- trigonal In$_{4}$PSb$_{3}$ (P3m1), on the lattice of In4AsSb3: PBEsol mean distance to the nearest neighbour 2.736 Å, mean distance from the P site to its 4 nearest neighbours 2.672 Å
- tetragonal Sn$_{2}$GeSi (P$\bar{4}$m2), +0.5% uniaxial strain along [110]: PBEsol volume 27.8 Å³/atom
- rhombohedral In$_{2}$Ga$_{2}$AlSb$_{5}$ (R3m), +0.75% biaxial strain in the (0001) plane: PBE strain normal to the (0001) plane -0.395 %
- HgTe (F-43m): PBE0 computed band gap 0.64 eV; vs experiment: band gap 0.0 eV (300 K)
- trigonal Pt$_{3}$NbS$_{4}$Se$_{4}$ (P3m1): PBE+D3(BJ) formation energy -0.24 eV/atom
- orthorhombic In$_{2}$SbAs (Ima2): PET-OMat-S (machine-learned potential) energy relative to the P-4m2 order 1.847 meV/atom
- trigonal MgZnPI (P3m1), +1.6% biaxial strain in the (0001) plane: AM05 volume 28.8 Å³/atom
- monoclinic NbCrB$_{7}$C (Pm): PBEsol density 4.870 g/cm³, mean distance to the nearest neighbour 1.816 Å, lattice constant a 4.880 Å, lattice constant b 2.883 Å, lattice constant c 5.636 Å, β of the conventional cell 90.46 °
- Rb2CaH2Cl2 (P4/mmm): SevenNet-l3i5+D3(BJ) (machine-learned potential) (remark: without LO-TO splitting) highest zone-center phonon frequency 979 cm-1
- hexagonal MgCo$_{6}$Ge$_{3}$Si$_{3}$ (P$\bar{6}$m2), +2.4% biaxial strain in the (0001) plane: PET-OMat-S (machine-learned potential) energy relative to the unstrained cell 13.36 meV/atom, mean in-plane stress, positive in tension 6.754 GPa
- rhombohedral MgScGaO$_{4}$ (R3m), -0.8% biaxial strain in the (0001) plane: LDA (remark: doubtful) hole mass (harmonic mean over directions) 1.432 m_e
- tetragonal lithium nickel oxide (LiNiO$_{2}$) (P4/mmm): PBEsol net magnetic moment 0.05 μB/atom